| Formula | Space group | System | Functional | Theoretical band gap [eV] | experiment |
|---|---|---|---|---|---|
| monoclinic ZrGe2SiO8 | No. 10 | - | r2SCAN meta-GGA | 2.20 | - |
| w-boron nitride(11-20) | - | 7.6 Å film | DFT (PBEsol) | 3.92 | bulk BN (phase not stated): band gap = 6.4 eV (300 K, indirect) |
| BiSbSeTe2 | R3m | sheet, 1 layer | PBE0@PBE | 1.65 | - |
| tetragonal HfVSi(100) | No. 129 | 9.1 Å film | DFT (PBEsol) | 0.00 | - |